crystal, symmetry, functional, remark, energy of mixing from CdSnO3 and ZnSnO3 in the R-3 structure [meV/atom]
Sn2CdZnO6, R3, HSE06, doubtful: it includes the strain energy of another functional's geometry, 10.48